BaSc2OF6 [Cmcm]
functional: r2SCAN meta-GGA
E_f: -4.2 eV per atom

LiRh2Bi [Fm-3m]
functional: r2SCAN meta-GGA
E_f: -0.3 eV per atom

LiSc(SO4)2 [P4_2/m]
functional: r2SCAN meta-GGA
E_f: -2.2 eV per atom

CaMnTc2O6 [Pmn21]
functional: r²SCAN+U
E_f: -2.2 eV per atom

Ca4LaSbTe4 [Immm]
functional: GGA-PBEsol
E_f: -1.5 eV per atom

Na3Mn2Cl8 [C2/c]
functional: r²SCAN+U
E_f: -1.7 eV per atom

ZrCo2B2 [I4/mmm]
functional: r2SCAN meta-GGA
E_f: -0.6 eV per atom

Au3NbTe4 [P-3m1]
functional: r²SCAN+rVV10
E_f: -0.1 eV per atom

CaH(BH4) [P3m1]
functional: r2SCAN meta-GGA
E_f: -0.4 eV per atom

Gd4ZnAl [I422]
functional: GGA-PBE
E_f: -0.2 eV per atom

ordered CoI1.5Cl0.5 [P2_1]
functional: r²SCAN+rVV10
E_f: -0.4 eV per atom

RbCrCl3 [C2/m]
functional: r2SCAN meta-GGA
E_f: -1.8 eV per atom

Co2NiPd [I-4]
functional: r2SCAN meta-GGA
E_f: 0.1 eV per atom

ZnNi3O4 [C2/m]
functional: GGA-PBE
E_f: -0.8 eV per atom

Gd2BeB2C2 [Cmmm]
functional: r2SCAN meta-GGA
E_f: -0.4 eV per atom

Lu2ZrO4(SeO4) [I-4]
functional: r2SCAN meta-GGA
E_f: -2.8 eV per atom

Ba3Ge2O4Te3 [R3m]
functional: HSEsol
E_f: -2.0 eV per atom

K2CdPb [Cmcm]
functional: r²SCAN+rVV10
E_f: -0.2 eV per atom

Ra2FeTaO6 [P4/mmm]
functional: r²SCAN+U
E_f: -2.9 eV per atom

CuF6 [R-3]
functional: r2SCAN meta-GGA
E_f: -0.7 eV per atom

ScAu2In [Fm-3m]
functional: r2SCAN meta-GGA
E_f: -0.7 eV per atom

(H3O)Cl3·H2O [P2_1/m]
functional: r²SCAN+D4
E_f: -0.8 eV per atom

NaCaP [Pnma]
functional: r²SCAN+rVV10
E_f: -1.0 eV per atom

Tl2PbTe2 [R-3m]
functional: r²SCAN+rVV10
E_f: -0.3 eV per atom